Calculated properties

r²SCAN-D4//ωB97X-D3(BJ) run on gas-phase dissociative ionization e⁻ + MnCp(CO)(CNMe) → Mn(CO)(CNMe) + Cp⁺ + 2 e⁻, CNMe: methyl isocyanide (remark: not checked against measurements; a ground state's spin is unsure) finished: reaction threshold energy from thermochemistry at 0 K = 11.66 eV
B2GP-PLYP-D3(BJ)//ωB97X-D3(BJ) run on the gas-phase ion-pair formation e⁻ + Co(MeCp)(C4H6) → Co(C4H6)⁺ + MeCp⁻ + e⁻, ligand: butadiene (remark: not checked against measurements) finished: reaction threshold energy from thermochemistry at 0 K = 9.57 eV
CCSD(T)//ωB97X-D3(BJ) run on gas-phase dissociative electron attachment e⁻ + SeMePh → SeMe + Ph⁻ (remark: not checked against measurements) finished: reaction threshold energy from thermochemistry at 0 K = 2.06 eV
CCSD(T)//ωB97X-D3(BJ) run on the gas-phase dissociative ionization e⁻ + TiCl3(OAc) → TiCl2(OAc) + Cl⁺ + 2 e⁻ (remark: not checked against measurements; some of this molecule's thresholds have a large triples correction) finished: reaction threshold energy from thermochemistry at 0 K = 16.26 eV
CCSD(T)//ωB97X-D3(BJ) run on the gas-phase ion-pair formation e⁻ + LaCl2(NEtMe) → LaCl2⁻ + NEtMe⁺ (rearranged) + e⁻ (remark: not checked against measurements) finished: reaction threshold energy from thermochemistry at 0 K = 7.64 eV
B2GP-PLYP-D3(BJ)//ωB97X-D3(BJ) run on the gas-phase dissociative electron attachment e⁻ + SeMe(NEt2) → Se(NEt2)⁻ + CH3 (remark: not checked against measurements) finished: reaction threshold energy from thermochemistry at 0 K = 0.67 eV
CCSD(T)//ωB97X-D3(BJ) run on gas-phase ion-pair formation e⁻ + GeH2(NMe2)2 → GeH2(NMe2)⁻ + NMe2⁺ (rearranged) + e⁻ (remark: not checked against measurements) finished: reaction threshold energy from thermochemistry at 0 K = 7.29 eV
B2GP-PLYP-D3(BJ)//ωB97X-D3(BJ) run on gas-phase dissociative electron attachment e⁻ + Co(CO)2(NO)(thf) → Co(CO)2(thf) + NO⁻, thf: tetrahydrofuran (remark: not checked against measurements; spin-contaminated) finished: reaction threshold energy from thermochemistry at 0 K = 1.99 eV
PBE0-D3(BJ)//ωB97X-D3(BJ) run on dissociative electron attachment to gas-phase Fe(CO)4(N2) producing Fe(CO)3(N2)⁻ and CO (remark: not checked against measurements; the double hybrid and the other functionals disagree) finished: reaction threshold energy from thermochemistry at 0 K = -0.59 eV
CCSD(T)//ωB97X-D3(BJ) run on gas-phase dissociative electron attachment e⁻ + Ga(MeCp)Me → GaMe + MeCp⁻ (remark: not checked against measurements) finished: reaction threshold energy from thermochemistry at 0 K = -0.45 eV
CCSD(T)//ωB97X-D3(BJ) run on gas-phase dissociative ionization e⁻ + GaMe2(NC4H8) → GaMe(NC4H8) + CH3⁺ + 2 e⁻, ligand: pyrrolidino (remark: not checked against measurements) finished: reaction threshold energy from thermochemistry at 0 K = 13.12 eV
r²SCAN-D4//ωB97X-D3(BJ) run on gas-phase dissociative ionization TaCl4(hfac) + e⁻ → TaCl4 + hfac⁺ (rearranged) + 2 e⁻, hfac: hexafluoroacetylacetonato (remark: not checked against measurements) finished: reaction threshold energy from thermochemistry at 0 K = 14.37 eV
r²SCAN-D4//ωB97X-D3(BJ) run on gas-phase dissociative ionization e⁻ + NbF5(OMe2) → NbF5⁺ + Me2O + 2 e⁻ (remark: not checked against measurements) finished: reaction threshold energy from thermochemistry at 0 K = 14.17 eV
CCSD(T)//ωB97X-D3(BJ) run on O2CH⁻ + Pd(O2CH) fragmentation channel in DEA to gaseous Pd(O2CH)2 (remark: not checked against measurements) finished: reaction threshold energy from thermochemistry at 0 K = 0.09 eV
ωB97M-V//ωB97X-D3(BJ) run on gas-phase dissociative electron attachment e⁻ + Cu(nacnac)(N2) → Cu(N2) + nacnac⁻, nacnac: N,N'-dimethyl-2,4-pentanediiminato (remark: not checked against measurements; a ligand is only loosely held, with no true bond) finished: reaction threshold energy from thermochemistry at 0 K = 2.26 eV
PBE0-D3(BJ)//ωB97X-D3(BJ) run on the gas-phase ion-pair formation e⁻ + Nb(O)Et3 → Nb(O)Et2⁺ + C2H5⁻ + e⁻ (remark: not checked against measurements) finished: reaction threshold energy from thermochemistry at 0 K = 9.36 eV